According to DFT-PBEsol, the (010) surface of intermetallic Rh₂Ni (Pmmn) (9.2 Å film) (remark: doubtful) has a magnetization M of 0.23 Bohr magnetons per atom.
According to r2SCAN+rVV10, the (111) surface of nickel nitride Ni₈N (Fm-3m) (16.4 Å film) has a magnetization M of 0.47 Bohr magnetons per atom.